First-principles data

| Formula | Space group | Theory | Magnetic moment [Bohr magnetons per atom] |
|---|---|---|---|
| V<sub>12</sub>S<sub>7</sub> | P-6, #174 | DFT (PBE) | 0.00 |
| MnNiAs | Pnma | DFT (PBE) | 0.00 |
| K<sub>3</sub>BiTe<sub>3</sub> | P2<sub>1</sub>3, #198 | r2SCAN+rVV10 | 0.00 |
| LiBF4 | Pmn21 | r2SCAN0 | 0.00 |
| Sr<sub>2</sub>FeRhO<sub>6</sub> | C2/m, #12 | r2SCAN+U | 0.70 |
| tantalum diselenide | P6<sub>3</sub>22, #182 | DFT (PBE) | 0.00 |
| KFe<sub>2</sub>Se<sub>2</sub> | C2/m, #12 | r2SCAN meta-GGA | 0.00 |
| CsFe<sub>4</sub>As<sub>4</sub> | Cmmm, #65 | r2SCAN meta-GGA | 0.00 |
| Li<sub>7</sub>Rh<sub>2</sub>Cd<sub>4</sub>Ge<sub>3</sub> | P-4m2, #115 | r2SCAN meta-GGA | 0.00 |
| Mo(OH)<sub>3</sub>·H<sub>2</sub>O | Pc, #7 | r2SCAN+U+rVV10 | 0.00 |
| Hf<sub>2</sub>Ni<sub>3</sub>Si<sub>8</sub> | Amm2, #38 | r2SCAN meta-GGA | 0.00 |
| ThMn<sub>2</sub>CuGe | I4mm, #107 | r2SCAN meta-GGA | 0.00 |
| potassium trisulfide | Cmc2<sub>1</sub>, #36 | r2SCAN+rVV10 | 0.00 |
| zabuyelite (Li2CO3) | C2/c | DFT (PBE) | 0.00 |
| KCaP | P-6m2, #187 | HSEsol | 0.00 |
| Rb2BaPt2Te4 | Immm | r2SCAN+rVV10 | 0.00 |